r2SCAN+U+rVV10 predicts that C$_{4}$H$_{20}$Cl$_{4}$CoN$_{2}$O$_{4}$ [P-1] has an average partial charge on nitrogen by Bader partitioning of -1.13 e, an average partial charge on hydrogen by Bader partitioning of 0.36 e, an average partial charge on cobalt by Bader partitioning of 1.43 e, an average partial charge on carbon by Bader partitioning of 0.38 e, an average partial charge on oxygen by Bader partitioning of -1.22 e and an average partial charge on chlorine by Bader partitioning of -0.75 e.

r2SCAN+rVV10 gives C$_{14}$H$_{16}$CuN$_{8}$O$_{10}$ [P-1] an average partial charge on copper by Bader partitioning of 1.22 e, an average partial charge on carbon by Bader partitioning of 0.79 e, an average partial charge on oxygen by Bader partitioning of -1.24 e, an average partial charge on nitrogen by Bader partitioning of -0.83 e and an average partial charge on hydrogen by Bader partitioning of 0.42 e.

r2SCAN gives Nb$_{5}$Mo$_{4}$Ru [P4/mmm] an average partial charge on niobium by Bader partitioning of 0.70 e, an average partial charge on molybdenum by Bader partitioning of -0.58 e and an average partial charge on ruthenium by Bader partitioning of -1.20 e.

r2SCAN gives MgZr2Al [P4/mmm] an average partial charge on magnesium by Bader partitioning of 1.43 e, an average partial charge on zirconium by Bader partitioning of 0.13 e and an average partial charge on aluminum by Bader partitioning of -1.69 e.

r2SCAN gives Y$_{3}$ScPd$_{4}$ [Pmmm] an average partial charge on yttrium by Bader partitioning of 1.65 e, an average partial charge on scandium by Bader partitioning of 1.59 e and an average partial charge on palladium by Bader partitioning of -1.63 e.

r2SCAN gives Sc$_{6}$Ni$_{2}$Sb [Immm] an average partial charge on scandium by Bader partitioning of 1.13 e, an average partial charge on nickel by Bader partitioning of -2.31 e and an average partial charge on antimony by Bader partitioning of -2.17 e.

r2SCAN gives CuP$_{3}$O$_{9}$ [P2$_{1}$2$_{1}$2$_{1}$] an average partial charge on copper by Bader partitioning of 1.67 e, an average partial charge on phosphorus by Bader partitioning of 3.88 e and an average partial charge on oxygen by Bader partitioning of -1.48 e.

r2SCAN gives Ba4Ag [P4/nbm] an average partial charge on barium by Bader partitioning of 0.41 e and an average partial charge on silver by Bader partitioning of -1.63 e.

r2SCAN gives In$_{3}$GaSn [P2$_{1}$/m] an average partial charge on indium by Bader partitioning of 0.13 e, an average partial charge on gallium by Bader partitioning of -0.27 e and an average partial charge on tin by Bader partitioning of -0.13 e.

r2SCAN predicts that YScO$_{3}$ [P6$_{3}$/mmc] has an average partial charge on yttrium by Bader partitioning of 2.25 e, an average partial charge on scandium by Bader partitioning of 2.07 e and an average partial charge on oxygen by Bader partitioning of -1.44 e.

r2SCAN predicts that Sr$_{2}$Ag$_{2}$AsP [P-6m2] has an average partial charge on strontium by Bader partitioning of 1.45 e, an average partial charge on silver by Bader partitioning of -0.23 e, an average partial charge on arsenic by Bader partitioning of -1.17 e and an average partial charge on phosphorus by Bader partitioning of -1.27 e.

r2SCAN predicts that NbCo$_{2}$P [Pnma] has an average partial charge on niobium by Bader partitioning of 1.34 e, an average partial charge on cobalt by Bader partitioning of -0.22 e and an average partial charge on phosphorus by Bader partitioning of -0.89 e.

r2SCAN predicts that CsK$_{3}$Sb$_{2}$O$_{5}$ [Cm] has an average partial charge on cesium by Bader partitioning of 0.81 e, an average partial charge on potassium by Bader partitioning of 0.85 e, an average partial charge on antimony by Bader partitioning of 1.68 e and an average partial charge on oxygen by Bader partitioning of -1.34 e.

r2SCAN gives Sr$_{2}$Pd$_{5}$As$_{4}$ [Fmmm] an average partial charge on strontium by Bader partitioning of 1.47 e, an average partial charge on palladium by Bader partitioning of -0.33 e and an average partial charge on arsenic by Bader partitioning of -0.32 e.

r2SCAN+rVV10 predicts that C12H12BrIO2 [P-1, triclinic] has an average partial charge on carbon by Bader partitioning of 0.13 e, an average partial charge on hydrogen by Bader partitioning of 0.07 e, an average partial charge on oxygen by Bader partitioning of -1.19 e, an average partial charge on iodine by Bader partitioning of 0.05 e and an average partial charge on bromine by Bader partitioning of -0.08 e.

r2SCAN predicts that Lu2TiO5 [Cmcm] has an average partial charge on lutetium by Bader partitioning of 2.19 e, an average partial charge on titanium by Bader partitioning of 2.35 e and an average partial charge on oxygen by Bader partitioning of -1.35 e.

r2SCAN gives V$_{3}$Rh$_{4}$Pt [Pmma] an average partial charge on vanadium by Bader partitioning of 1.12 e, an average partial charge on rhodium by Bader partitioning of -0.65 e and an average partial charge on platinum by Bader partitioning of -0.73 e.

r2SCAN predicts that MnCoCuZn [F-43m] has an average partial charge on manganese by Bader partitioning of 0.54 e, an average partial charge on cobalt by Bader partitioning of -0.23 e, an average partial charge on copper by Bader partitioning of -0.39 e and an average partial charge on zinc by Bader partitioning of 0.08 e.

r2SCAN predicts that TaNi3Pd2 [Cmmm] has an average partial charge on tantalum by Bader partitioning of 1.48 e, an average partial charge on nickel by Bader partitioning of -0.15 e and an average partial charge on palladium by Bader partitioning of -0.51 e.

r2SCAN+rVV10 gives C$_{16}$H$_{22}$N$_{8}$O [C2] an average partial charge on carbon by Bader partitioning of 0.38 e, an average partial charge on hydrogen by Bader partitioning of 0.18 e, an average partial charge on oxygen by Bader partitioning of -1.31 e and an average partial charge on nitrogen by Bader partitioning of -1.10 e.

r2SCAN predicts that MgRhCuGa [F-43m] has an average partial charge on magnesium by Bader partitioning of 1.60 e, an average partial charge on rhodium by Bader partitioning of -1.37 e, an average partial charge on copper by Bader partitioning of -0.39 e and an average partial charge on gallium by Bader partitioning of 0.16 e.

r2SCAN predicts that Zn$_{6}$P$_{5}$ [R-3c] has an average partial charge on zinc by Bader partitioning of 0.64 e and an average partial charge on phosphorus by Bader partitioning of -0.76 e.

r2SCAN+rVV10 gives YSb$_{4}$Te$_{7}$ [P-3m1] an average partial charge on yttrium by Bader partitioning of 1.78 e, an average partial charge on antimony by Bader partitioning of 0.55 e and an average partial charge on tellurium by Bader partitioning of -0.57 e.

r2SCAN+rVV10 predicts that Sn$_{6}$Te$_{5}$S [C2/m] has an average partial charge on tin by Bader partitioning of 0.75 e, an average partial charge on tellurium by Bader partitioning of -0.69 e and an average partial charge on sulfur by Bader partitioning of -1.01 e.